Computed values

With one-shot HSE06 on r2SCAN+rVV10 orbitals and geometries, we obtain for an antipolar Pbca ZrO₂ (010) slab in vacuum (6 cation layers) (indexed with a = 10.1 Å, b = 5.3 Å, c = 5.1 Å, 2 × (O → 2 F) per 51 Å² surface cell on each side) (remark: not checked against measurements; the k-mesh can miss a band edge) an electron affinity (from the bulk band edge, mean of both faces) of 3.50 eV.
Calculations on an unsupported 3-cation-layer (111) slab cleaved from ferroelectric o-Hf₀.₅Zr₀.₅O₂ (Pca21) (spontaneous polarization along c, Hf/Zr/Hf/Zr plane sequence, bare slab) with one-shot HSE06 on r2SCAN+rVV10 orbitals and geometries (remark: not checked against measurements; the k-mesh can miss a band edge) yield an electron affinity (from the bulk band edge, polarization's positive face) of 1.90 eV and an electron affinity (from the bulk band edge, polarization's negative face) of 2.78 eV.
With r2SCAN+rVV10, we obtain for an unsupported 8-cation-layer (101) slab cleaved from ferroelectric o-HfO₂ (Pca21) (top and bottom surfaces each with 3 adsorbed HF per 36 Å² cell, polar direction c) (remark: not checked against measurements; it may have no barrier to the lower form; sensitive to the arrangement of H; only metastable; the k-mesh can miss a band edge) an electron affinity (from the bulk band edge, polarization's positive face) of 1.63 eV and an electron affinity (from the bulk band edge, polarization's negative face) of 3.69 eV.
With r2SCAN+rVV10, we obtain for a freestanding (010) film of orthorhombic TiO₂ (brookite, space group Pbca) with a thickness of 5 cation layers (indexed with a = 9.2 Å, b = 5.4 Å, c = 5.1 Å, no adsorbates) (remark: not checked against measurements; the k-mesh can miss a band edge) an electron affinity (from the bulk band edge, mean of both faces) of 4.71 eV.
With r2SCAN+rVV10, we obtain for a freestanding MgO thin film with (210) surfaces and 11 cation layers derived from the Fm-3m rocksalt structure (clean slab) (remark: not checked against measurements; the k-mesh can miss a band edge) an electron affinity (from the bulk band edge, mean of both faces) of -0.07 eV.
Calculations on free-standing α-Al₂O₃ in the corundum structure (R-3c, (01-12) slab, thickness = 8 cation layers) (reference cell for hkl: 4.8 × 4.8 × 13.0 Å, O → NH substitutions per face: 1 per 24 Å²) with one-shot HSE06 on r2SCAN+rVV10 orbitals and geometries (remark: not checked against measurements; sensitive to the arrangement of H; the k-mesh can miss a band edge) yield an electron affinity (from the bulk band edge, mean of both faces) of -0.38 eV.
Calculations on a free-standing wurtzite (P6_3mc) ZnO(10-10) slab with 3 cation layers (clean slab) with r2SCAN+rVV10 (remark: not checked against measurements; the k-mesh can miss a band edge) yield an electron affinity (from the bulk band edge, mean of both faces) of 5.20 eV.
Calculations on a self-standing CeO₂(110) film of 8 cationic layers derived from the bulk Fm-3m fluorite structure (surface loading of 1 H₂O for every 42 Å² of each face) with one-shot HSE06 on r2SCAN+rVV10 orbitals and geometries (remark: not checked against measurements; sensitive to the arrangement of H; one-shot gaps come out too wide in this compound; the k-mesh can miss a band edge) yield an electron affinity (face with the higher vacuum level) of 2.47 eV, an electron affinity (face with the lower vacuum level) of 2.42 eV and a calculated band gap (counting any surface states) of 4.35 eV.